{"formula": "NiVSi", "sg": "F-43m", "xc": "DFT (LDA)", "remark": "doubtful", "DOS near E_F (about ±0.2 eV) [states/eV per atom]": 1.392}